Simulation summary

rev-vdW-DF2 predicts that the dissociation of Mo(HBr)(NH)Br2* into Mo(NH)Br2* and HBr* on Mo/N-terminated β-Mo2N(001) (remark: the saddle has no imaginary mode on a rigid slab) has a Mo–Br distance in the transition state, breaking bond of 3.47 Å, a Bader charge on the adsorbate in the transition state (net) of -0.87 e and a ZPE difference between transition state and initial state of -0.06 eV.